Computed values

TPSS predicts that ordered Hf₀.₅Zr₀.₅O₂ (#7) (remark: doubtful: it includes the strain energy of another functional's geometry) has a mixing energy relative to HfO₂ and ZrO₂ in the Pca21 structure of 0.384 meV per atom.